DFT results

According to PBEsol, the point defect V(Au)^{0} in monoclinic AuInAs2 (space group C2/m, no. 12) (36-atom simulation cell) has a density of states within about 0.4 eV of the Fermi level of 0.281 states/eV per atom.
According to HISS, the point defect Ta(Ti) (site 1 of 4) in orthorhombic Mo3Ti5 (space group Pmm2, no. 25) (substituted fraction x = 1/20) (remark: doubtful: the cell isn't fully relaxed) has a density of states within about 0.4 eV of the Fermi level of 0.852 states/eV per atom.
At the PBEsol level, the point defect V(O)^{0} (site 1 of 2) in monoclinic AgSr5O6 (space group C2/m, no. 12) (36-atom simulation cell) shows a density of states within about 0.4 eV of the Fermi level of 0.328 states/eV per atom.
According to rev-vdW-DF2, the point defect B(i)^{0} in tetragonal Zn2Pt9Hf (space group P4/mmm, no. 123) (24-atom simulation cell) has a density of states within about 0.4 eV of the Fermi level of 0.531 states/eV per atom.
At the r2SCAN+D3(BJ) level, the point defect In(Sn) (site 1 of 2) in monoclinic Sn3ZrSe8 (space group P2/m, no. 10) (substituted fraction x = 1/9) shows a density of states within about 0.4 eV of the Fermi level of 0.411 states/eV per atom.
At the AM05 level, the point defect Cu(i)^{0} in tetragonal CuPt7Ca2P3 (space group I-4m2, no. 119) (26-atom simulation cell) shows a density of states within about 0.4 eV of the Fermi level of 0.423 states/eV per atom.
According to HSE06, the point defect Mo(Nb) (site 1 of 3) in monoclinic RuNb5 (space group C2/m, no. 12) (substituted fraction x = 1/20) has a density of states within about 0.4 eV of the Fermi level of 0.639 states/eV per atom.
At the PBEsol level, a neutral Pd vacancy (site 6 of 7) in PtPd14Bi (space group Amm2) (32-atom cell) shows a density of states within about 0.4 eV of the Fermi level of 1.478 states/eV per atom.
According to SCAN, Cd substituting for Cu (site 1 of 4) in Pt4PdCu7 (space group P-3m1) (14.3% Cd) has a density of states within about 0.4 eV of the Fermi level of 0.418 states/eV per atom.
At the HSE06 level, the point defect V(B)^{0} in tetragonal ZnIr5Mg2B2 (space group P4/mbm, no. 127) (40-atom simulation cell) shows a density of states within about 0.4 eV of the Fermi level of 0.279 states/eV per atom.
According to PBEsol, delta-Al3Ni2 (space group P-3m1) has a density of states within about 0.4 eV of the Fermi level of 0.289 states/eV per atom.
According to PBEsol, trigonal Al3NiPt (space group P3m1, no. 156) has a density of states within about 0.4 eV of the Fermi level of 0.235 states/eV per atom.
At the vdW-DF3-opt1 level, a neutral Zn vacancy in LaAg2Zn (space group R-3m) (32-atom cell) shows a density of states within about 0.4 eV of the Fermi level of 0.667 states/eV per atom.
According to vdW-DF2, the point defect Pd(Zr) in tetragonal Ni2ZrSi2 (space group I4/mmm, no. 139) (substituted fraction x = 1/5) has a density of states within about 0.4 eV of the Fermi level of 0.572 states/eV per atom.
According to r²SCAN, a neutral Mg vacancy in MgVGaO4 (space group Imma) (28-atom cell) has a density of states within about 0.4 eV of the Fermi level of 0.203 states/eV per atom, a spin polarisation near the Fermi level of 99.98 %, a net spin moment of the cell of 6 μB and a largest spin moment on one atom of 1.213 μB.
At the r2SCAN+rVV10 level, the point defect Cr(Nb)^{0} (site 3 of 3) in orthorhombic CrNb5 (space group Cmmm, no. 65) (24-atom simulation cell) shows a density of states within about 0.4 eV of the Fermi level of 1.197 states/eV per atom.
According to PBEsol, orthorhombic Cd4SSeTe2 (space group Pmmm, no. 47) has a density of states within about 0.4 eV of the Fermi level of 0.333 states/eV per atom.
At the HSE06 level, the point defect La(Ca) (next to 8 Ag) in tetragonal GaAg2Ca3 (space group P4/mmm, no. 123) (3.7% La-doped) shows a density of states within about 0.4 eV of the Fermi level of 0.525 states/eV per atom.
According to r²SCAN, triclinic Zn11CoMg (space group P-1, no. 2) has a density of states within about 0.4 eV of the Fermi level of 0.330 states/eV per atom.
At the r2SCAN+SOC level, tetragonal In6Ir4Ba (space group I-42m, no. 121) shows a density of states within about 0.4 eV of the Fermi level of 0.629 states/eV per atom.
According to r²SCAN, the point defect V(Se)^{0} (site 1 of 3) in a sheet of Ta2PtSe6 (27-atom simulation cell) has a density of states within about 0.4 eV of the Fermi level of 0.202 states/eV per atom.
According to LDA, a neutral B interstitial in ScZnIn2 (space group P4/mmm) (32-atom cell) has a density of states within about 0.4 eV of the Fermi level of 0.390 states/eV per atom.
According to r²SCAN, the point defect Zr(i)^{0} in tetragonal Pt2ZrSi2 (space group P4/nmm, no. 129) (40-atom simulation cell) (remark: doubtful) has a density of states within about 0.4 eV of the Fermi level of 0.396 states/eV per atom.
At the r²SCAN level, Nb6InS8 (space group P3) shows a density of states within about 0.4 eV of the Fermi level of 0.291 states/eV per atom, a shear modulus (Hill average) of 63.81 GPa, a Young's modulus (Hill average) of 157.6 GPa, an elastic constant C11 of 160.9 GPa, an elastic constant C12 of 52.66 GPa and an elastic constant C13 of 61.05 GPa.
At the PBEsol level, the point defect Pb(Sb) (site 1 of 2) in cubic CoMnSb (space group Fm-3m, no. 225) (substituted fraction x = 1/8) shows a density of states within about 0.4 eV of the Fermi level of 0.452 states/eV per atom, a spin polarisation near the Fermi level of 19.23 %, a net spin moment of the cell of 29.03 μB and a largest spin moment on one atom of 3.525 μB.
At the PBEsol level, the point defect Bi(Sn) (9-fold site) in tetragonal Sn4La10O3 (space group I4/mmm, no. 139) (substituted fraction x = 1/8) shows a density of states within about 0.4 eV of the Fermi level of 0.872 states/eV per atom.
At the BEEF-vdW level, the point defect V(La)^{0} in cubic Pd7La (space group Fm-3m, no. 225) (32-atom simulation cell) (remark: doubtful) shows a density of states within about 0.4 eV of the Fermi level of 1.203 states/eV per atom.
According to PBEsol, the point defect Co(Pt) in orthorhombic PtNbSi (space group Pnma, no. 62) (12.5% Co-doped) has a density of states within about 0.4 eV of the Fermi level of 0.574 states/eV per atom.
At the r²SCAN level, tetragonal Pt3FeY2Ge4 (space group P-4m2, no. 115) shows a density of states within about 0.4 eV of the Fermi level of 0.443 states/eV per atom.
At the PBEsol+SOC level, the point defect V(O)^{0} in tetragonal NpOS (space group P4/nmm, no. 129) (24-atom simulation cell) shows a density of states within about 0.4 eV of the Fermi level of 1.623 states/eV per atom, a net spin moment of the cell of 22.93 μB, a largest spin moment on one atom of 2.910 μB and a largest orbital moment on one atom, in size of 2.521 μB.
According to v2-sregTM, the point defect V(La)^{0} (next to 6 Al, 2 Au and 3 La) in monoclinic Al3AuLa3 (space group C2/m, no. 12) (42-atom simulation cell) has a density of states within about 0.4 eV of the Fermi level of 0.683 states/eV per atom.
According to r²SCAN, Sb substituting for Si in BaIr4Si4 (space group I4/m) (1 in 12) has a density of states within about 0.4 eV of the Fermi level of 0.278 states/eV per atom.